First-principles data

wurtzite beryllium telluride, under biaxial strain of -2.4% in the (0001) plane by GW (G0W0@LDA) → calculated E$_g$ 2.85 eV [experiment: unstrained BeTe (F-43m): band gap = 2.8 eV]
orthorhombic N$_2$TaTi (Imm2), under biaxial strain of +1% in the (010) plane by PBE → density of states within about 0.2 eV of the Fermi energy 0.700 states/eV per atom, mean Fermi speed 2.369 10⁵ m/s, strain energy per atom 3.985 meV atom⁻¹, mean biaxial stress (tension positive) 6.652 GPa